Computed values

Calculations on Cu$_{3}$Ra$_{2}$O$_{5}$ in Cmmm with r2SCAN+U yield a density of 7.54 g/cm^3 and an energy relative to competing phases of 43 meV/atom.
Calculations on WSrLiF$_{8}$ in I-4 with r2SCAN+U yield a density of 4.94 g/cm^3 and an energy relative to competing phases of 11 meV/atom.
Calculations on Mg3Au2Hg in P4/mmm with r2SCAN yield a density of 10.00 g/cm^3, an energy relative to competing phases of -2 meV/atom, a cohesive energy of 2.56 eV per atom and a density of states at the Fermi level of 0.26 per eV per atom.
With r2SCAN+rVV10, we obtain for HgAgSBr in Pmma a density of 6.70 g/cm^3, an energy relative to competing phases of 10 meV/atom and a cohesive energy of 2.47 eV per atom. In the lab, HgAgSBr (orthorhombic) shows a density of 6.59 g/cm³ (X-ray density).